{"compound": "β-Si3N4", "system": "substitutional Pb impurity at the Si site, charge -2, atom: N with 2 Si at 1.67 Å and 1 Pb at 2.23 Å, 2.0 Å from the defect", "method": "r²SCAN", "ground-state Bader charge of N [e]": -2.12, "Δq_Bader(N) relative to the pristine bulk [e]": 0.19}